First-principles data

a single Al adatom at a close-packed step of Cu(100); transition-state theory on r2SCAN+rVV10 (remark: this method missed its lab check on barriers); single-path rate of terrace migration by hopping at 25 °C 2500 s⁻¹; single-path rate of terrace migration by hopping at 100 °C 190000 s⁻¹; single-path rate of terrace migration by hopping at 250 °C 2.8e+07 s⁻¹; single-path rate of terrace migration by hopping at 400 °C 4.4e+08 s⁻¹
single Rh adatom at a B-type step on Rh(111) with Bi in every other edge site; transition-state theory on RPBE with PBEsol's prefactor (remark: the same calculation in r2SCAN+rVV10 missed its lab check on barriers; the added element's arrangement is assumed); single-path rate of terrace migration by hopping at 25 °C 3.1e+09 s⁻¹; single-path rate of terrace migration by hopping at 100 °C 1.2e+10 s⁻¹; single-path rate of terrace migration by hopping at 250 °C 5.1e+10 s⁻¹
single Cu adatom at an A step (with a square microfacet) of Ir(111); transition-state theory on PBEsol with r2SCAN+rVV10's prefactor (remark: the same calculation in r2SCAN+rVV10 missed its lab check on barriers); single-path rate of terrace migration by hopping at 25 °C 3.4e+09 s⁻¹; single-path rate of terrace migration by hopping at 100 °C 1.3e+10 s⁻¹; single-path rate of terrace migration by hopping at 250 °C 5.5e+10 s⁻¹
lone Ir adatom at a step of Mo(110) whose edge runs along a close-packed row; transition-state theory on RPBE with r2SCAN+rVV10's prefactor (remark: the same calculation in r2SCAN+rVV10 missed its lab check on barriers); single-path rate of terrace migration by hopping at 25 °C 0.051 s⁻¹; single-path rate of terrace migration by hopping at 100 °C 25 s⁻¹; single-path rate of terrace migration by hopping at 250 °C 29000 s⁻¹; single-path rate of terrace migration by hopping at 400 °C 1.4e+06 s⁻¹